First-principles data

Q: What does HSE06 hybrid DFT give for V_O–2F complex near the interface of m-HfO2(001) on a-SiO2 (6.2 Å into the a-SiO2 from interface 1) (remark: one site in one model; not checked against measurements)?
A: The binding energy (positive if bound) relative to 2 separate atoms of interstitial F 4.7 Å into the amorphous SiO2 (Fermi level at the CBM of monoclinic HfO2) is 0.22 eV.